Computed values

Calculations on C24H32N2O4 (P-1) with r²SCAN+rVV10 yield an effective mass mn* for electrons 15° away from [10−1] of 1.6 m_e and an effective mass mn* for electrons 8° away from [101] of 8.1 m_e. With r²SCAN, we obtain for Cs2AgCuF6 (I4/mmm) an electron effective mass in the ab plane of 1.1 m_e and an effective mass of electrons along the crystallographic c axis of 8.4 m_e. Calculations on trigonal LiHgGaF6 (lithium mercury gallium fluoride) (#163) with r²SCAN yield an electron effective mass in the ab plane of 0.58 m_e and an effective mass of electrons along the crystallographic c axis of 0.53 m_e. With r²SCAN, we obtain for monoclinic Na2Lu(CO3)2F (#15) an effective electron mass in the b direction of 2.1 m_e, an effective mass of electrons along the crystallographic c axis of 2.8 m_e and a conduction-band effective mass along the bc-plane normal of 48 m_e. Calculations on triclinic C16H22N4NiO10S2 (#2) with r²SCAN+rVV10 yield an effective electron mass at 7° to the c direction of 25 m_e. With r²SCAN+rVV10, we obtain for Rb2Li2PuTe4 (C2/m) an electron mass 5° off the a-axis of 2.9 m_e, an effective electron mass in the b direction of 10 m_e and an electron m* at 5° relative to the a–b plane normal of 20 m_e. Calculations on triclinic Tl2HgMnBr6 (thallium mercury manganese bromide) (#2) with r²SCAN+U+rVV10 yield an effective mass mn* for electrons 9° away from [011] of 0.56 m_e, an effective mass mn* for electrons 8° away from [110] of 0.66 m_e and an effective mass mn* for electrons 7° away from [101] of 1.1 m_e. With r²SCAN, we obtain for orthorhombic Cs2RbHgF5 (cesium rubidium mercury fluoride) (#71) an effective electron mass in the a direction of 0.61 m_e, an effective mass of electrons along the crystallographic c axis of 0.67 m_e and an effective electron mass in the b direction of 0.85 m_e. Calculations on rhombohedral Pb8Y6OF32 (#148) with r²SCAN yield an electron effective mass in the ab plane of 5.9 m_e and an effective mass of electrons along the crystallographic c axis of 13 m_e. With r²SCAN+rVV10, we obtain for C14H14BrNO5 (P21) an effective electron mass in the b direction of 6.5 m_e. Calculations on norbergite-type Fe3BO6 with r²SCAN+U yield an effective electron mass in the b direction of 2.8 m_e and an effective mass of electrons along the crystallographic c axis of 31 m_e. Calculations on Cs2BaPu3O12 (P-1) with r²SCAN yield an electron m* at 20° relative to the a–b plane normal of 3.4 m_e and an effective mass mn* for electrons 8° away from [1−10] of 7.7 m_e.